Calculated properties

PtSnBi (space group P2/m) | r2SCAN | bulk modulus 89 GPa
SrGeSe2 (space group P2_1/c) | r²SCAN+rVV10 | bulk modulus 35 GPa
Zn16RhSi15O48 (space group P1) | r2SCAN | bulk modulus 83 GPa
Rh2NbGa (space group I4/mmm) | r2SCAN | bulk modulus 231 GPa
ThMo2Ge2C (space group P4/mbm) | r²SCAN+rVV10 | bulk modulus 173 GPa
Mn3CrSe6 (space group R-3) | r²SCAN+rVV10 | bulk modulus 55 GPa
Fe6CoAl (space group R3m) | r2SCAN | bulk modulus 173 GPa
β-Ta2N | r²SCAN+rVV10 | bulk modulus 308 GPa [experiment: Ta2N (phase not stated): bulk modulus 360 GPa]